* alpha-quartz silicon(IV) oxide, O interstitial next to an O interstitial, charge -1, spin 1/2, about C1 symmetry, nucleus: O with 2 Si at 1.61 to 1.64 Å, 2.42 Å from the atom with the most spin: r²SCAN on HSE06 geometries ¹⁷O quadrupolar coupling constant C_Q -5.35 MHz, local spin population from Voronoi analysis 0.025 electrons
* low-density amorphous structure of InGaZnO4 at 5.53 grams per cubic centimetre, O atom (bonded to 1 In, 1 Ga and 1 Zn at 1.81 to 2.13 Å), melt-quench model no. 4, without defects: HSE06 on r²SCAN geometries (remark: such values missed their lab check; a learned potential made the glass; the sign means little, as η is near 1) oxygen-17 quadrupolar coupling C_Q 2.74 MHz
* atomic N adsorbed on fluorinated bixbyite In2O3(111), with 3.4 bridging F per nm², coverage of 0.56 × 10¹⁴ cm⁻²: rev-vdW-DF2//r²SCAN+rVV10 (remark: not checked against measurements; the gap nearly closes, so it's sensitive to the cell and method; a bond of the surface opens) ΔE_ads (negative means binding) -2.22 eV, adsorption energy relative to ½ N2 2.94 eV
* alpha-titanium (space group P63/mmc), In-vacancy complex, in the most stable geometry along its diffusion pathway: RPBE (remark: a rival form or path lies close; the same calculation in PBEsol missed its lab check) defect relaxation volume -2.0 Å3
* Si40O40N18C10H14 model of amorphous SiOCN with 11 at.% hydrogen, one N2 molecule, at rest in the lowest-energy site of one cell, centered 2.8 Å from the nearest atom of the pristine glass, shortest contact N–H 2.56 Å: r²SCAN+rVV10 (remark: the glass is a bond-switching model; for the intact gas, which may also react with the glass) net charge of the molecule from Bader analysis -0.01 e, molecular bond length 1.112 Å, maximum displacement magnitude among the glass matrix atoms 0.07 Å, strain energy of the glass network 0.00 eV
* the transition state of the gas-phase reaction CH3C(O)OH + cyclo[OSiH2OSiH2OSiH2] → CH3C(O)OSiH2OSiH2OSiH2OH, singlet path; second reactant: a molecular model of a siloxane ring of three Si; surface modeled: silica: ωB97X-D3(BJ) imaginary frequency magnitude 134 cm⁻¹, Hirshfeld group charge Q of the atoms originating from the first reactant 0.03 e
* otherwise clean Si(001)-2×1, strained by −3.0% in its plane, reaction BH2* → BH* + H* (decomposition of an adsorbed fragment; the group's H moves to a surface Si atom that is three or more bonds from its site, and its B atom bonds to a surface Si atom that is two bonds from its site) at the two atoms of one dimer (Si-BH2 and Si-H), 2.22 nm² cell: rev-vdW-DF2//r²SCAN+rVV10 (remark: r2SCAN+rVV10 missed its lab check on barriers; a state with two lone dangling bonds may have a lower, spin-polarized form; the surface rearranged as it relaxed) barrier height 1.65 eV, ΔE‡_rev 1.79 eV
* α-gallium mononitride, Al incorporated on the Ga sublattice next to the H interstitial, charge +1, Cs symmetry, local vibrational mode: the 2nd highest of 6: PBEsol at r²SCAN's lattice (remark: may lie within the host's longitudinal optical band) harmonic vibrational frequency 733 cm⁻¹
* gas-phase reaction GeMe3 → GeMe2 + Me: a collision-limit estimate on PBE0-D3(BJ) (remark: not checked against measurements; a structure keeps a stray imaginary mode) upper-limit estimate of log10(k_∞ / s⁻¹) at T = 200 °C -5.5, upper-limit estimate of log10(k_∞ / s⁻¹) at T = 300 °C -1.4, upper-limit estimate of log10(k_∞ / s⁻¹) at T = 400 °C 1.4
* formation of a rearranged CHF2CH2⁺ ion via e⁻ + CH2FCHF2 → CHF2CH2⁺ + F + 2e⁻ in the gas phase, parent molecule: 1,1,2-trifluoroethane: r²SCAN-D4//ωB97X-D3(BJ) E_th (thermochemical, 0 K) 12.14 eV
* c-boron monoarsenide, Mo incorporated on the B sublattice: DD-RSH-CAM E_ZPL (electron capture, initial charge +1) 1.15 eV, reorganization energy for electron capture by the q = +1 defect 0.11 eV, mean energy of the phonons coupled to electron capture by a center of charge +1 52 meV, lower limit of the Huang-Rhys parameter for electron capture at q = +1 2.1, classical CC-diagram barrier to nonradiative electron trapping by a defect of charge +1 2.49 eV, emission peak energy for radiative electron capture in charge state +1 1.04 eV
* B2 PdCu (space group Pm-3m): r²SCAN + SOC (remark: not checked against measurements) ρ₀λ figure of merit in the constant-mean-free-path approximation 10.0 ×10⁻¹⁶ Ω m²